formula; method; log10 of the forward rate constant in s⁻¹ (200 °C); log10 of the forward rate constant in s⁻¹ (300 °C); log10 of the forward rate constant in s⁻¹ (400 °C); log10 of the backward rate constant in s⁻¹ (300 °C, per site at unit coverages)
reaction Ru(Cp)* → Ru(cyclo[CCHCHCHCH])* + H* on Ru(0001); harmonic transition-state theory on RPBE//rev-vdW-DF2; -0.1; 2.0; 3.5; 6.9